compound & symmetry & method & result \\
\hline
MgRh2Zn & Fm-3m & DFT-r2SCAN & bare plasma frequency ωpl 7.09 eV; rms band velocity at the Fermi level 7.56 ×10⁵ m/s; resistivity–mean free path product (ρλ) 7.50 ×10⁻¹⁶ Ω m² \\
LaZnSbO & R-3m & DFT-r2SCAN & bulk elastic modulus 71 GPa \\
PuNbO6 & R-3 & r2SCAN+U & volume per atom 14 Å³ per atom \\
CoSF & P2/m & DFT-r2SCAN & maximum integrated spin magnetization within an atomic sphere 2.52 μ_B \\
ScMnCoB2 & I-4m2 & DFT-r2SCAN & C11 270 GPa; C12 217 GPa; C13 95.6 GPa; C33 303 GPa; C44 149 GPa; C66 187 GPa \\
KMgAlF6 & Imma & r2SCAN shifted to the HSE06 gap & refractive index along the a axis at 589 nm 1.36; refractive index along the b axis at 589 nm 1.35; refractive index along the c axis at 589 nm 1.35 \\
C12H13ClN2O & Pmn2_1 & r2SCAN+rVV10 & average net Bader charge per C atom 0.26 e; average net Bader charge per H atom 0.12 e; average net Bader charge per O atom -1.24 e; average net Bader charge per N atom -1.33 e; average net Bader charge per Cl atom -0.78 e \\
cubic perovskite BaRuO3 & Pm-3m & DFT-HSE06 & calculated Eg 0.0 eV \\